Calculated properties

monoclinic (P21/c) HfO2 with La on 6.25% of the cation sites and Ta on 6.25% of the cation sites, stress-free, one quasi-random Hf28La2Ta2O64 cell | DFT-PBEsol (remark: not checked against measurements) | total energy relative to the ferroelectric orthorhombic phase (Pca21): -40.7 meV per formula unit
Te-substituted Hf0.5Zr0.5O2 (monoclinic, P21/c) with a Te cation fraction of 12.5%, stress-free, one quasi-random Hf14Zr14Te4O64 cell | HSE06 on r²SCAN+rVV10 geometries (remark: not checked against measurements) | total energy relative to the ferroelectric orthorhombic phase (Pca21): -70.1 meV per formula unit
P42/nmc-phase ZrO2 with 3.12% La and 3.12% Ga cation substitution, compensated by vacancies on 1.56% of the O sites, stress-free, one quasi-random Zr30LaGaO63 cell | DFT-r2SCAN (remark: the same calculation in r2SCAN+rVV10 missed its lab check) | total energy relative to the ferroelectric orthorhombic phase (Pca21): -9.1 meV per formula unit
P21/c HfO2 with 6.25% of the cations replaced by Lu and 6.25% by Ta, stress-free, one quasi-random Hf28Lu2Ta2O64 cell | HSE06 on r²SCAN+rVV10 geometries (remark: not checked against measurements) | total energy relative to the ferroelectric orthorhombic phase (Pca21): -64.5 meV per formula unit
Sn-substituted HfO2 (monoclinic, P21/c) with a Sn cation fraction of 6.25%, stress-free, one quasi-random Hf30Sn2O64 cell | r²SCAN+rVV10 (remark: not checked against measurements) | total energy relative to the ferroelectric orthorhombic phase (Pca21): -39.7 meV per formula unit
antipolar orthorhombic (Pbca) ZrO2 with La on 12.5% of the cation sites and compensating vacancies on 3.12% of the O sites, with the dopants clustered on neighbouring sites, stress-free, Zr28La4O62 cell | DFT-r2SCAN (remark: not checked against measurements; the polar phase is strongly distorted) | total energy relative to the ferroelectric orthorhombic phase (Pca21): -13.0 meV per formula unit
antipolar orthorhombic Pbca Hf0.5Zr0.5O2 with a barium cation fraction of 3.12% and a compensating oxygen-vacancy concentration of 1.56% of O sites, stress-free, one quasi-random Zr16Hf15BaO63 cell | r²SCAN+rVV10 (remark: not checked against measurements) | total energy relative to the ferroelectric orthorhombic phase (Pca21): -17.1 meV per formula unit
antipolar orthorhombic Pbca ZrO2 with a cobalt cation fraction of 3.12% and a compensating oxygen-vacancy concentration of 1.56% of O sites, stress-free, one quasi-random Zr31CoO63 cell | DFT-r2SCAN (remark: not checked against measurements) | total energy relative to the ferroelectric orthorhombic phase (Pca21): -6.9 meV per formula unit
P21/c monoclinic ZrO2 with cation-site Al (12.5%) and anion-site F (6.25%), stress-free, one quasi-random Zr28Al4O60F4 cell | r²SCAN+rVV10 (remark: not checked against measurements; the polar phase is strongly distorted; a more distorted form of the stress-free polar phase is lower) | total energy relative to the ferroelectric orthorhombic phase (Pca21): -44.6 meV per formula unit
P42/nmc-phase Hf0.5Zr0.5O2 with 3.12% Y and 3.12% Gd cation substitution, compensated by vacancies on 1.56% of the O sites, stress-free, one quasi-random Hf15Zr15YGdO63 cell | DFT-PBEsol (remark: the same calculation in r2SCAN+rVV10 missed its lab check) | total energy relative to the ferroelectric orthorhombic phase (Pca21): 18.4 meV per formula unit
non-polar orthorhombic (Pbcn) HfO2 with Al on 12.5% of the cation sites and compensating vacancies on 3.12% of the O sites, with the dopants filling adjacent cation planes in turn, normal to the polar phase's a axis, stress-free, Hf28Al4O62 cell | HSE06 on r²SCAN+rVV10 geometries (remark: not checked against measurements) | total energy relative to the ferroelectric orthorhombic phase (Pca21): -22.0 meV per formula unit
P21/c ZrO2 with 6.25% of the cations replaced by Pb, charge-balanced by O vacancies at 3.12% site concentration, stress-free, one quasi-random Zr30Pb2O62 cell | r²SCAN+rVV10 (remark: not checked against measurements) | total energy relative to the ferroelectric orthorhombic phase (Pca21): 0.0 meV per formula unit